{"formula": "orthorhombic Ba₂MnCo₃Sb₄", "sg": "C222", "xc": "DFT (PBEsol)", "formation enthalpy [eV per atom]": -0.33}
{"formula": "orthorhombic Ag₃Sb", "sg": "Pmmn", "case": "+1.5% biaxial strain in the (010) plane", "xc": "hybrid DFT (HSE06)", "computed electronic band gap [eV]": 0.00, "experimental value": "unstrained Ag3Sb (phase not stated): band gap = 0 eV (metallic, no gap)"}
{"formula": "tetragonal Cu₂ZnI₄", "sg": "I-42m", "xc": "PET-MAD-S 1.6 (machine-learned potential)", "remark": "without LO-TO splitting", "highest optical phonon frequency at Γ [1/cm]": 177}
{"formula": "orthorhombic Ti₃W", "sg": "Immm", "xc": "DFT (r2SCAN)", "near-Fermi-level density of states (DOS, window half-width ≈ 0.2 eV) [states/eV per atom]": 1.246, "Fermi velocity averaged over the Fermi surface [10⁵ m/s]": 2.760, "unscreened plasma energy averaged over polarisation directions [eV]": 4.327, "(ρλ)_avg over directions [10⁻¹⁶ Ω m²]": 8.914}
{"formula": "rhombohedral Ga₄Te₂SeS", "sg": "R3m", "xc": "PET-MAD-S 1.6+D3(BJ) (machine-learned potential)", "formation enthalpy [eV per atom]": -0.55}
{"formula": "hexagonal Rh₃Sn", "sg": "P6₃/mmc", "xc": "DFT (r2SCAN)", "a [Å]": 5.593, "cell length c [Å]": 4.464, "density [g/cm^3]": 11.74, "avg. NN distance r_NN [Å]": 2.744, "minimum Rh–neighbor distance d_min [Å]": 2.733}
{"formula": "orthorhombic KGeNO", "sg": "Pmmn", "xc": "RPA@r²SCAN", "formation enthalpy [eV per atom]": -0.76}
{"formula": "trigonal HfTi₂S₂Se₄", "sg": "P3m1", "xc": "hybrid DFT (HSE06)", "remark": "doubtful: it includes the strain energy of another functional's geometry", "formation enthalpy [eV per atom]": -1.42}
{"formula": "tetragonal Cs₂SrCl₄", "sg": "I4/mmm", "xc": "PBEsol+D3", "bulk modulus B [GPa]": 22}
{"formula": "trigonal Cd₃MgS₂Te₂", "sg": "P3m1", "case": "at 6 GPa", "xc": "hybrid DFT (HSE06)", "V/N [A^3/atom]": 26.7}
{"formula": "hexagonal NbW₄RuC₆", "sg": "P-6m2", "xc": "rMS-RPBEl", "remark": "doubtful: it includes the strain energy of another functional's geometry", "formation enthalpy [eV per atom]": 0.01}
{"formula": "orthorhombic Nb₅Ag", "sg": "Cmmm", "case": "+3% uniaxial strain along [100]", "xc": "SG4", "V/N [A^3/atom]": 17.5}